According to r²SCAN+D3(BJ)-ATM, an In atom occupying a Sn lattice site in Sn$_{2}$GaMg$_{9}$ [P4/mmm] (on 1 of 8 sublattice sites) has a density of states within about 0.4 eV of the Fermi energy of 0.357 states/eV per atom.

At the HSE03 level, a neutral Y interstitial in Chevrel-phase YMo6S8 [R-3] (30-atom cell) (remark: doubtful: the average over energy may be far from the value at the Fermi level itself, and can even change the other way) shows a density of states within about 0.4 eV of the Fermi energy of 0.153 states/eV per atom.

According to HSE06, a neutral Pd monovacancy (site 3 of 3) in AlPd$_{5}$Pt$_{2}$ [Pbam] (supercell size: 32 atoms) has a density of states within about 0.4 eV of the Fermi energy of 0.695 states/eV per atom.

According to r2SCAN, a neutral Al interstitial in AlPtSc [Pnma] (supercell size: 24 atoms) has a density of states within about 0.4 eV of the Fermi energy of 0.477 states/eV per atom.

According to mBEEF, Ir$_{4}$YSr [F$\bar{4}$3m] has a density of states within about 0.4 eV of the Fermi energy of 0.789 states/eV per atom.

At the HISS level, ScTa5Nb10C8 [Pm] (close pair) shows a density of states within about 0.4 eV of the Fermi energy of 0.260 states/eV per atom.

According to r²SCAN+SOC, a neutral Ca monovacancy in Ag$_{3}$MgCa$_{4}$ [P4/mmm] (supercell size: 32 atoms) has a density of states within about 0.4 eV of the Fermi energy of 0.655 states/eV per atom.

At the PBEsol level, a S atom occupying a C lattice site in NiPuC$_{2}$ [Amm2] (x_S = 6.25%) shows a density of states within about 0.4 eV of the Fermi energy of 1.524 states/eV per atom, a spin polarization near E$_{F}$ of 75.09 %, a total spin moment per cell of 42.77 μ_B and a largest atomic spin magnetic moment of 4.551 μ_B.